| formula | symmetry | system | theory | result |
|---|---|---|---|---|
| cesium rubidium bromide (CsRbBr6) | I422 | gap: HSE06, wavelength: 589, thickness: 500 | r2SCAN with spin-orbit coupling, by independent particles and with the shift to HSE06's gap | variation of the optical absorption onset with polarisation (SOC included) 2.05 eV; absorption coefficient α at λ = 589 nm (SOC included) 0.00 per μm; upper limit of solar power conversion efficiency (PCE) for a 500 nm film with SOC included 3.9 %; independent-particle electronic dielectric constant ε_∞ with SOC 4.43; constringence including spin-orbit effects 3.8 |
| Ba2OTe | P4/nmm | gap: HSE06, wavelength: 589, thickness: 500 | r2SCAN with spin-orbit coupling, by independent particles and with the shift to HSE06's gap | variation of the optical absorption onset with polarisation (SOC included) 0.82 eV; absorption coefficient α at λ = 589 nm (SOC included) 0.00 per μm; upper limit of solar power conversion efficiency (PCE) for a 500 nm film with SOC included 9.3 %; independent-particle electronic dielectric constant ε_∞ with SOC 4.87 |
| LiSb(CO3)2 | R-3 | gap: HSE06, wavelength: 589, thickness: 500 | r2SCAN with spin-orbit coupling, by independent particles and with the shift to HSE06's gap | variation of the optical absorption onset with polarisation (SOC included) 0.00 eV; absorption coefficient α at λ = 589 nm (SOC included) 0.00 per μm; independent-particle electronic dielectric constant ε_∞ with SOC 3.96; constringence including spin-orbit effects 20.1 |
| Ba7Be2O6Te3 | R-3m | gap: HSE06, wavelength: 589, thickness: 500 | r2SCAN with spin-orbit coupling, by independent particles and with the shift to HSE06's gap | variation of the optical absorption onset with polarisation (SOC included) 0.00 eV; absorption coefficient α at λ = 589 nm (SOC included) 0.00 per μm; upper limit of solar power conversion efficiency (PCE) for a 500 nm film with SOC included 1.8 %; independent-particle electronic dielectric constant ε_∞ with SOC 4.25; constringence including spin-orbit effects 12.2 |
| cesium yttrium cadmium selenide (CsYCdSe3) | Cmcm | gap: HSE06, wavelength: 589, thickness: 500 | r2SCAN with spin-orbit coupling, by independent particles and with the shift to HSE06's gap | variation of the optical absorption onset with polarisation (SOC included) 0.08 eV; absorption coefficient α at λ = 589 nm (SOC included) 0.00 per μm; upper limit of solar power conversion efficiency (PCE) for a 500 nm film with SOC included 3.7 %; independent-particle electronic dielectric constant ε_∞ with SOC 5.20; constringence including spin-orbit effects 11.1 |
| Zn6Ge3Se5S7 | Cm | gap: HSE06, wavelength: 589, thickness: 500 | r2SCAN with spin-orbit coupling, by independent particles and with the shift to HSE06's gap | variation of the optical absorption onset with polarisation (SOC included) 0.00 eV; absorption coefficient α at λ = 589 nm (SOC included) 0.00 per μm; upper limit of solar power conversion efficiency (PCE) for a 500 nm film with SOC included 3.5 %; independent-particle electronic dielectric constant ε_∞ with SOC 5.91; constringence including spin-orbit effects 12.5 |